Calculated properties

* a-Si3N4 with an areal density of 4.3 per nm² for NH2 and 4.3 per nm² for NH, bis(cyclopentadienyl)dimethylhafnium adsorbed on a full inhibitor layer of acetylacetone (enol) (bound by Hacac + NH2* → C5H7O2* + NH3; 3.4 per nm²), 1.16 nm² cell: optB88-vdW//r2SCAN+rVV10 (remark: not checked against measurements; one patch of a glass that a learned potential made; the slab has a lower form) molecular adsorption energy (negative if bound) -0.92 eV
* bare Ru(0001), HfCl4 adsorbed on a full inhibitor layer of thiophene (bound by thiophene → C4H4S*; 2.5 per nm²), 1.57 nm² cell: r2SCAN+rVV10 (remark: not checked against measurements) molecular adsorption energy (negative if bound) -1.11 eV
* methylated amorphous SiO2 (a model of SiOCH), with 2.8 Si-CH3 and 1.4 OH per nm², WCl5 adsorbed, 1.45 nm² cell: rev-vdW-DF2//r2SCAN+rVV10 (remark: not checked against measurements; one patch of a glass that a learned potential made; the slab may have a lower form) molecular adsorption energy (negative if bound) -0.75 eV
* model native oxide of Cu: Cu2O(100), bridging OH coverage 5.6 per nm², H2 adsorbed on a full inhibitor layer of acetylacetone (enol) (bound by Hacac + OH* → C5H7O2* + H2O; 2.8 per nm²), 1.43 nm² cell: optB88-vdW//r2SCAN+rVV10 (remark: r2SCAN+rVV10 missed its lab check on layers' densities and losses) molecular adsorption energy (negative if bound) -0.07 eV